When (cyclopentadienyl)tris(dimethylamido)hafnium adsorbed on Si(100)-(2×1), with one OH and one H on each dimer, and every OH on the same side of the row (1.18 nm² cell) is calculated with transition-state theory on HSE06-D3(BJ)//r2SCAN+rVV10 (remark: not checked against measurements), the Arrhenius E_a for molecular desorption at 250 °C is 0.95 eV, the common logarithm of k_des in s⁻¹ for the molecularly adsorbed species leaving intact at 150 °C is 9.3, the common logarithm of k_des in s⁻¹ for the molecularly adsorbed species leaving intact at 250 °C is 11.5 and the common logarithm of k_des in s⁻¹ for the molecularly adsorbed species leaving intact at 350 °C is 12.9.
When bis(1-dimethylamino-2-propoxo)nickel adsorbed on a full inhibitor layer of (dimethylamino)trimethylsilane (bound by SiMe3(NMe2) + H* → SiC3H9* + C2H7N; 2.8 per nm²), less one molecule per cell, on amorphous SiO2 with 4.1 OH/nm² (1.45 nm² periodic slab model) is calculated with transition-state theory on optB88-vdW//r2SCAN+rVV10 (remark: not checked against measurements; one patch of a glass that a learned potential made; the slab has a lower form; with estimated vibrations), the Arrhenius E_a for molecular desorption at 250 °C is 1.10 eV, the common logarithm of k_des in s⁻¹ for the molecularly adsorbed species leaving intact at 150 °C is 5.8, the common logarithm of k_des in s⁻¹ for the molecularly adsorbed species leaving intact at 250 °C is 8.4 and the common logarithm of k_des in s⁻¹ for the molecularly adsorbed species leaving intact at 350 °C is 10.1.
We ran transition-state theory on rev-vdW-DF2//r2SCAN+rVV10 on WOCl4 adsorbed on a full inhibitor layer of butanethiol (bound by BuSH → C4H9S* + ½ H2; 5.6 per nm²) on pristine (100) surface of TiN (1.78 nm² periodic slab model) (remark: not checked against measurements; the adsorbed precursor is ionized, so this holds only at about one per cell; the reference layer relaxed to a lower form; with estimated vibrations) and found that its Arrhenius E_a for molecular desorption at 400 °C is 0.50 eV, its common logarithm of k_des in s⁻¹ for the molecularly adsorbed species leaving intact at 250 °C is 11.8 and its common logarithm of k_des in s⁻¹ for the molecularly adsorbed species leaving intact at 400 °C is 13.0.
We ran transition-state theory on ωB97M-V//r2SCAN+rVV10 on bis(ethylcyclopentadienyl)ruthenium adsorbed on a full inhibitor layer of 1,2-ethanedithiol (bound by ethanedithiol + NH2* → C2H5S2* + NH3; 3.4 per nm²) on amorphous Si3N4 film surface with NH2 and NH site densities of 4.3 and 4.3 nm⁻², respectively (1.16 nm² periodic slab model) (remark: not checked against measurements; crowded by its periodic images; one patch of a glass that a learned potential made; the reference layer relaxed to a lower form; the slab has a lower form; with estimated vibrations) and found that its Arrhenius E_a for molecular desorption at 250 °C is 0.77 eV, its common logarithm of k_des in s⁻¹ for the molecularly adsorbed species leaving intact at 150 °C is 9.0, its common logarithm of k_des in s⁻¹ for the molecularly adsorbed species leaving intact at 250 °C is 10.8 and its common logarithm of k_des in s⁻¹ for the molecularly adsorbed species leaving intact at 350 °C is 12.0.
We ran transition-state theory on optB88-vdW//r2SCAN+rVV10 on H2 adsorbed on a full inhibitor layer of 2,2,6,6-tetramethyl-3,5-heptanedione (enol) (bound by Hthd → C11H19O2* + ½ H2; 1.9 per nm²) on bare Ru(0001) surface (1.57 nm² periodic slab model) (remark: r2SCAN+rVV10 missed its lab check on layers' densities and losses) and found that its Arrhenius E_a for molecular desorption at 250 °C is 0.34 eV, its common logarithm of k_des in s⁻¹ for the molecularly adsorbed species leaving intact at 150 °C is 11.1, its common logarithm of k_des in s⁻¹ for the molecularly adsorbed species leaving intact at 250 °C is 11.9, its common logarithm of k_des in s⁻¹ for the molecularly adsorbed species leaving intact at 350 °C is 12.4 and its common logarithm of k_des in s⁻¹ for the molecularly adsorbed species leaving intact at 450 °C is 12.8.
When tetrakis(ethylmethylamido)hafnium adsorbed on amorphous Al2O3 slab terminated by 7.2 F per nm² (2.22 nm² periodic slab model) is calculated with transition-state theory on optB88-vdW//r2SCAN+rVV10 (remark: not checked against measurements; includes a rearrangement of the surface; one patch of a glass that a learned potential made; the slab has a lower form), the Arrhenius E_a for molecular desorption at 250 °C is 2.91 eV, the common logarithm of k_des in s⁻¹ for the molecularly adsorbed species leaving intact at 150 °C is -10.4, the common logarithm of k_des in s⁻¹ for the molecularly adsorbed species leaving intact at 250 °C is -3.7, the common logarithm of k_des in s⁻¹ for the molecularly adsorbed species leaving intact at 350 °C is 0.8 and the common logarithm of k_des in s⁻¹ for the molecularly adsorbed species leaving intact at 450 °C is 4.0.
When MoF6 adsorbed on a full inhibitor layer of butanethiol (bound by BuSH → C4H9S* + ½ H2; 5.9 per nm²), less one molecule per cell, on bare Mo(110) surface (1.54 nm² periodic slab model) is calculated with transition-state theory on rev-vdW-DF2//r2SCAN+rVV10 (remark: not checked against measurements; with estimated vibrations), the Arrhenius E_a for molecular desorption at 400 °C is 1.65 eV, the common logarithm of k_des in s⁻¹ for the molecularly adsorbed species leaving intact at 250 °C is 0.3, the common logarithm of k_des in s⁻¹ for the molecularly adsorbed species leaving intact at 400 °C is 3.9 and the common logarithm of k_des in s⁻¹ for the molecularly adsorbed species leaving intact at 550 °C is 6.1.
When MoO2Cl2 adsorbed on a full inhibitor layer of pyridine (bound by pyridine → C5H4N* + H*; 2.0 per nm²) on amorphous MoO3 slab with a surface OH density of 4.1 per nm², modeling the native oxide on molybdenum (1.46 nm² periodic slab model) is calculated with transition-state theory on r2SCAN+rVV10 (remark: not checked against measurements; a structure isn't fully relaxed; its electronic state is in doubt; one patch of a glass that a learned potential made; with estimated vibrations), the Arrhenius E_a for molecular desorption at 400 °C is 1.70 eV, the log10 of the pre-exponential factor for molecular desorption in s⁻¹ at 400 °C is 17.6, the common logarithm of k_des in s⁻¹ for the molecularly adsorbed species leaving intact at 250 °C is 1.3, the common logarithm of k_des in s⁻¹ for the molecularly adsorbed species leaving intact at 400 °C is 4.9 and the common logarithm of k_des in s⁻¹ for the molecularly adsorbed species leaving intact at 550 °C is 7.2.